Task: estimate the HSE06 on r²SCAN geometries result for an O atom (bonded to 3 In and 1 Zn; 3.50 Å from the defect) at interstitial H (charge -1; as a hydroxyl; nearest metals Zn at 2.5 Å, In at 2.6 Å, In at 2.7 Å, Zn at 2.8 Å and In at 2.8 Å) in amorphous oxide of In and Zn in the atomic ratio 1:1 (remark: such values missed their lab check; a learned potential made the glass; it may ionize in a larger cell; metals trap two of the electrons, and in HSE06 such forms are almost never as stable as charge +1; includes a lasting rearrangement of the glass).
Answer: C_Q (e²qQ/h) of ¹⁷O -3.15 MHz

Q: What does HSE06 ΔSCF on r²SCAN geometries give for a defect pair of a nitrogen interstitial and a phosphorus-for-nitrogen substitution in hexagonal gallium nitride (charge -1, atom: N with 1 P at 1.69 Å and 3 Ga at 1.83 to 2.08 Å, part of the defect) (remark: such values missed their lab check)?
A: The N 1s core-level shift relative to the perfect crystal is -1.70 eV.